First-principles data

HgIn2O4 [Fd-3m], wavelength: 520, thickness: 2000, diameter: 50, bias: 3, gap: HSE06, bands: semilocal, hole mobility: 20 by a photodiode's simulation (drift-diffusion from r2SCAN and HSE06, with an input set by hand) (remark: with an input set by hand) -> bandwidth (BW) as a photodiode 9.29 GHz, QE at 520 nm 100 %, bandwidth-efficiency product (BEP) 9.29 GHz, saturation photocurrent density 579.8 A/cm²
orthorhombic GeS2 [Fdd2] by a photodiode's simulation (drift-diffusion, with HSE06's gap and AMSET on r2SCAN's bands) -> bandwidth (BW) as a photodiode 0.67 GHz, bandwidth-efficiency product (BEP) 0.67 GHz, saturation photocurrent density 27.7 A/cm², QE at 248 nm 100 %
CuZn₂AlSe₄ [I4̄2m] by a photodiode's simulation (drift-diffusion, with HSE06's gap and AMSET on r2SCAN's bands) -> bandwidth (BW) as a photodiode 14.77 GHz, bandwidth-efficiency product (BEP) 14.77 GHz, saturation photocurrent density 718.3 A/cm², QE at 355 nm 100 %
stannite Cu₂ZnSiTe₄, wavelength: 980, thickness: 1500, diameter: 30, bias: 3, gap: G0W0, bands: hse06 by a photodiode's simulation (drift-diffusion, with G0W0's gap, HSE06's carriers and r2SCAN's spectrum) -> bandwidth (BW) as a photodiode 18.06 GHz, QE at 980 nm 100 %, bandwidth-efficiency product (BEP) 18.00 GHz, saturation photocurrent density 1550.7 A/cm²
ZnAlSbTe [Pmm2], wavelength: 355, thickness: 2000, diameter: 80, bias: 5, gap: HSE06, bands: semilocal by a photodiode's simulation (drift-diffusion, with HSE06's gap and AMSET on r2SCAN's bands) -> bandwidth (BW) as a photodiode 9.31 GHz, QE at 355 nm 100 %, bandwidth-efficiency product (BEP) 9.31 GHz, saturation photocurrent density 657.5 A/cm²
HgCd₂Te₂Se [I4̄m2], wavelength: 850, thickness: 600, diameter: 5, bias: 1.2, gap: HSE06, bands: hse06 by a photodiode's simulation (drift-diffusion, with HSE06's gap and carriers and r2SCAN+rVV10's spectrum) -> bandwidth (BW) as a photodiode 49.60 GHz, QE at 850 nm 95 %, bandwidth-efficiency product (BEP) 47.16 GHz, saturation photocurrent density 12656.4 A/cm²
BaIn₂Te₄ [Cccm] by a photodiode's simulation (drift-diffusion, with HSE06's gap and AMSET on r2SCAN's bands) -> bandwidth (BW) as a photodiode 1.06 GHz, bandwidth-efficiency product (BEP) 0.01 GHz, saturation photocurrent density 194.9 A/cm², QE at 670 nm 1 %
Mg₂CdO₃ [I4/mmm], wavelength: 470, thickness: 500, diameter: 20, bias: 1.2, gap: HSE06, bands: semilocal by a photodiode's simulation (drift-diffusion, with HSE06's gap and AMSET on r2SCAN's bands) (remark: for evenly absorbed light, since the calculation absorbs none) -> bandwidth (BW) as a photodiode 20.83 GHz, saturation photocurrent density 7533.1 A/cm²